Y2B (space group R-3m, rhombohedral) by r2SCAN => density ρ 3.912 g cm⁻³, nearest-neighbor distance averaged over all atoms 2.594 Å, lattice parameter a 3.824 Å, lattice constant c 18.97 Å, avg. NN distance at the B site (6 neighbors) 2.594 Å
FeTaSe3 (space group P21/m) by MS-B86bl (remark: not the ground state; doubtful: it includes the strain energy of another functional's geometry) => ΔHf -0.53 eV/atom
V3Mo5 (space group P4/mmm, tetragonal) by HSE06 => cell volume per atom 14.4 A^3/atom
YTeF (space group C2/m, monoclinic) by r2SCAN => cell volume per atom 24.5 A^3/atom
MoAu8 (space group I4/mmm, tetragonal) by EAM (force field) => cell volume per atom 17.1 A^3/atom
Mg2Al2Se5 (space group P-3m1, trigonal) by HSE12s => calculated Eg^dir 2.263 eV
TiIrSi2 (space group Pmn21) by PET-OMat-S (machine-learned potential) => bulk modulus B 174 GPa
KYF4 (space group P4/mmm, tetragonal) by PET-MAD-S 1.6 (machine-learned potential) => bulk modulus B 71 GPa
CdHgZn5S7 (space group R3m, rhombohedral) by HSE06 => electron effective mass m* 0.19 m_e
HfTi5Mo2Ga4 (space group C2/m) by optB88-vdW (remark: doubtful: it includes the strain energy of another functional's geometry) => ΔHf -0.40 eV/atom
Cd2Hg4STe5 (space group P3m1, trigonal) by Stillinger-Weber (force field) => Voigt–Reuss–Hill shear modulus 17.35 GPa, Hill-averaged Young's modulus 46.20 GPa, C11 71.72 GPa, C12 34.77 GPa, C13 31.15 GPa, C33 73.18 GPa
TaPt (space group Cmcm), -1.5% biaxial strain in the (010) plane by r2SCAN => lattice parameter a 2.760 Å, lattice parameter b 10.51 Å, lattice constant c 4.503 Å, density ρ 19.13 g cm⁻³, nearest-neighbor distance averaged over all atoms 2.757 Å, shortest Ta–neighbor distance in the first coordination shell 2.757 Å
Na2CuBi (space group Cmcm, orthorhombic) by HSE06 => calculated electronic band gap 0.96 eV
SrPtZnAl2 (space group I4mm, tetragonal) by r2SCAN => product of resistivity and electron mean free path along the c direction 17.85 10⁻¹⁶ Ω m²
CaWO4 (space group I41/a), +1.5% biaxial strain in the (001) plane by r2SCAN => lowest optical phonon frequency at Γ (imaginary shown as negative) 90.54 cm-1, average high-frequency dielectric constant 3.561, long-wavelength index of refraction (isotropic average) 1.887, birefringence (ne − no) 0.007; vs measured: unstrained CaWO4 (scheelite, I41/a): electronic permittivity = 3.75 (along c), size of the birefringence = 0.016 (single crystal, at 589 nm); unstrained CaWO4 (tetragonal, I41/a): refractive index = 1.92 (anisotropic)
NaScMnCl6 (space group P312, trigonal) by HSE06 => cell volume per atom 25.3 A^3/atom
BaLaZn2Si2 (space group P-3m1) by HSE06 (remark: without LO-TO splitting) => highest optical phonon frequency at Γ 301 cm-1
AuPd (space group P-6m2, hexagonal) by r2SCAN => cell volume per atom 16.3 A^3/atom
SrCaMgS3 (space group C2/c, monoclinic), in the unit cell of SrCaMgSe3 by HSE06 => lowest optical phonon frequency at Γ (imaginary shown as negative) -149.2 cm-1
Ca2MgNBi (space group P4/mmm, tetragonal) by PBEsol => cell volume per atom 20.8 A^3/atom
RhNi3Zn4 (space group P4/mmm, tetragonal) by PET-OMat-S (machine-learned potential) => ΔHf -0.29 eV/atom
BaSr2O3 (space group Immm, orthorhombic) by WC => ΔHf -2.81 eV/atom
BaPbTe2 (space group R-3m, rhombohedral) by PBEsol => calculated Eg^dir 1.572 eV
Ca4TeSeF4 (space group Cmmm, orthorhombic), (001) biaxial strain, ε∥ = +3%, ε⊥ = 0 by PBEsol => lowest optical phonon frequency at Γ (imaginary shown as negative) 45.17 cm-1